Computed values

Within HISS, O vacancy with added S near the amorphous SiO2/amorphous InGaZnO4 interface (3.3 Å into the amorphous InGaZnO4 from interface 1) (remark: one site in one model; a metastable level in HSE06; the glass itself may hold the carrier; the same calculation in HSE06 missed its lab check) is found to have a transition level above valence band of amorphous InGaZnO4 (+2/+1) of 3.35 eV.
Within HISS, N on O's site with added F near the interface of amorphous Al2O3 on amorphous InGaZnO4 (2.5 Å into the amorphous InGaZnO4 from interface 1) (remark: one site in one model; a metastable level in HSE06; the same calculation in HSE06 missed its lab check) is found to have a transition level above valence band of amorphous InGaZnO4 (0/-1) of 2.06 eV.
H added to a Ga vacancy near the interface of amorphous HfO2 on amorphous InGaZnO4 (1.0 Å into the amorphous InGaZnO4 from interface 1) was studied in r²SCAN (remark: one site in one model; the glass itself may hold the carrier; includes a wider rearrangement of the stack; an unsure charge correction; a broken-symmetry spin state; its depth differs with its charge; the same calculation in HSE06 missed its lab check), where its transition level above valence band of amorphous InGaZnO4 (+4/+1) equals 0.42 eV.